Calculated properties

1. YNi$_4$As$_2$ (P4$_2$/mnm), at the r2SCAN equilibrium geometry: PBEsol + Boltzmann transport with a constant mean free path (remark: not checked against measurements) three-axis average of the transverse orbital MR at a field-mean free path product of 100 T nm 3.4 %, three-axis average of the transverse orbital MR at a field-mean free path product of 1000 T nm 59 %, orbital magnetoresistance with field parallel to current (average of three axes, B times mean free path = 100 T nm) 1.8 %, orbital magnetoresistance with field parallel to current (average of three axes, B times mean free path = 1000 T nm) 25 %
2. SrHg (Pm-3m), r2SCAN structure: HSE06 + Boltzmann transport with a constant mean free path (remark: not checked against measurements) three-axis average of the transverse orbital MR at a field-mean free path product of 100 T nm 1.3 %, three-axis average of the transverse orbital MR at a field-mean free path product of 1000 T nm 32 %, orbital magnetoresistance with field parallel to current (average of three axes, B times mean free path = 100 T nm) 0.38 %, orbital magnetoresistance with field parallel to current (average of three axes, B times mean free path = 1000 T nm) 8.0 %
3. rock-salt YSb (Fm$\bar{3}$m), at the r2SCAN equilibrium geometry: PBEsol + Boltzmann transport with a constant mean free path (remark: not checked against measurements; without dispersion, so weakly bound layers or chains may lie too far apart) three-axis average of the transverse orbital MR at a field-mean free path product of 100 T nm 1.4 %, three-axis average of the transverse orbital MR at a field-mean free path product of 1000 T nm 78 %, orbital magnetoresistance with field parallel to current (average of three axes, B times mean free path = 100 T nm) 0.11 %, orbital magnetoresistance with field parallel to current (average of three axes, B times mean free path = 1000 T nm) 2.0 %
4. milotaite (PdSbSe), at the r2SCAN equilibrium geometry: r2SCAN + Boltzmann transport with a constant mean free path (remark: not checked against measurements) three-axis average of the transverse orbital MR at a field-mean free path product of 100 T nm 1.8 %, three-axis average of the transverse orbital MR at a field-mean free path product of 1000 T nm 60 %, orbital magnetoresistance with field parallel to current (average of three axes, B times mean free path = 100 T nm) 0.86 %, orbital magnetoresistance with field parallel to current (average of three axes, B times mean free path = 1000 T nm) 24 %